Simulation summary

Ti-alloyed polar Pca2₁ Hf0.5Zr0.5O2 with Ti on 6.25% of cation sites ((001) film at -3% biaxial strain, one quasi-random Hf15Zr15Ti2O64 cell, single domain, axis 1 the long one and 3 along the polarization as counted from fluorite) was studied in GGA-PBEsol (remark: not checked against measurements; functionals disagree widely), where its piezoelectric tensor component e33 equals -0.35 C/m2.
Within PBEsol ΔSCF on HSE06 geometries, an O atom (bonded to 2 Si at 1.65 to 1.75 Å with an angle of 142°; 2.5 Å from the defect's centre; 2.1 Å into the Si from the interface) at a regular Si-Si bond with added H (charge -1; 1.6 Å into the Si from the interface) in a stack of model 2 of the SiO2/Si(001) interface (remark: atoms' shifts narrowly missed their lab check; one small model of the interface; includes this model's interface dipole) is found to have an O 1s XPS peak shift toward higher binding energy from the average position inside the amorphous SiO2 before the defect is introduced of -2.51 eV, an initial-state term of the O 1s XPS chemical shift, measured from the mean peak position within the amorphous SiO2 layer of the model without the defect of -0.67 eV and a screening contribution to the O 1s binding-energy shift with respect to the average inside the a-SiO2 without the defect of -1.84 eV.
gaseous C7F8 (name: octafluorotoluene) was studied in ωB97M-V//ωB97X-D3(BJ), where its C 2p AO contribution to the excess-electron MO (optimized anion) equals 70 %, its F 2p AO contribution to the excess-electron MO (optimized anion) equals 13 %, its C 2s AO contribution to the excess-electron MO (optimized anion) equals 9 %, its proportion of the added electron's orbital lying outside the occupied shells of the free atoms at the optimized anion geometry equals 7 % and its RMS radius of the excess-electron orbital in the relaxed anion equals 2.1 angstrom.
Within ωB97X-D3(BJ), the gas-phase protolysis Rh(CH2CHCH2)(CO)2 + CH3OH → Rh(CH3O)(CO)2 + CH3CHCH2 is found to have a ΔS‡(298 K, 1 bar) relative to separated reactants on the singlet surface of -163.1 J/(mol K) and a ΔE_ZPE (singlet TS minus separated reactants) of -7.2 kJ mol⁻¹.
the surface reaction TiCl4_ad → TiCl3_ad + Cl_ad on Si-precovered, Si-terminated C54-TiSi2(111) (8.8 Si_ad nm⁻²) (1.36 nm² cell) was studied in harmonic transition-state theory on optB88-vdW//rev-vdW-DF2 (remark: the same calculation in rev-vdW-DF2 missed its lab check on clean surfaces' barriers; may be too fast, as any rise to the separated fragments isn't counted), where its log10(k1/s⁻¹), forward step, T = 200 °C equals 8.3, its log10(k1/s⁻¹), forward step, T = 300 °C equals 9.0, its log10(k1/s⁻¹), forward step, T = 400 °C equals 9.4 and its common logarithm of the reaction probability per molecule striking the surface from the gas at 300 °C equals -1.5.
Within r²SCAN+rVV10, a gain peak (mostly the N-C stretch of C bonded to two C and N) in the infrared difference spectrum (after less before, reacting groups only, field normal to the surface, 20 cm-1 line width) of the step aniline → NHPh* + H* (aniline dissociates at a bond to H) on bare Cu(111) surface (0.9 nm² cell) (remark: such values missed their lab check in r2SCAN+rVV10; the product may have lower forms) is found to have a harmonic normal-mode frequency of 1237 cm^-1.
An inhibitor layer of butanethiol (bound by BuSH → C4H9S* + H*, opening a bond of the surface) on a-Si3N4 (F: 4.3 nm⁻², NH: 4.3 nm⁻²) (1.16 nm² cell, 0.9 molecules per nm²) was studied in r²SCAN+rVV10 (remark: one patch of a glass that a learned potential made; sensitive to the site; the slab has a lower form; this layer may not form), where its highest occupied level of the slab relative to vacuum equals -5.94 eV and its LUMO energy of the slab relative to the vacuum level equals -1.57 eV.
Within HSE, interstitial H near the interface of amorphous Al2O3 on β-Ga2O3(-201) (1.1 Å into the amorphous Al2O3 from interface 2, bonded to 1 O at charge +1, bonded to 1 Ga at charge -1, Fermi level at the VBM of β-Ga2O3, against H2 molecules) (remark: one site in one model; the H stays a proton, with its electrons on the stack's own atoms; not checked against measurements) is found to have a formation energy for a defect charge of 0 of 1.94 eV.
A Ge-on-Al substitution in alpha-alumina (space group R-3c) (charge -1, no free-carrier scattering, 1e20 defects/cm³, averaged over directions) was studied in PBEsol (partly with r²SCAN force constants) + T-matrix and Boltzmann transport (remark: the same calculation in r2SCAN missed its lab check on dopants that give free carriers; the defect's scattering is probably a little low), where its lattice thermal conductivity reduction at room temperature equals 27 % and its defect-induced thermal resistivity at room temperature equals 10 m K/kW.
Within r²SCAN-D4//PBE0-D3(BJ), the gas-phase reaction TeEtCl → TeCl + Et (remark: spin-orbit coupling is treated only roughly) is found to have an enthalpy of bond dissociation at 298 K of 193.6 kJ mol⁻¹.
Within HSE, a Ge-on-Sn substitution in inverse spinel zinc orthostannate (space group P4_122) (remark: this charge state isn't settled) is found to have a shortest Ge–O bond length, q = +2 of 1.83 angstrom, a displacement of Ge from the lattice site in charge state +2 of 0.30 angstrom, a shortest Ge–O bond length, q = 0 of 1.88 angstrom and a displacement of Ge from the lattice site in charge state 0 of 0.02 angstrom.
gaseous Mg(SiH3)Cl (name: chloro(silyl)magnesium) was studied in ωB97X-D3(BJ), where its q_Hirshfeld(Mg) equals 0.58 e, its silyl Hirshfeld charge equals -0.20 e and its q_Hirshfeld(Cl) equals -0.38 e.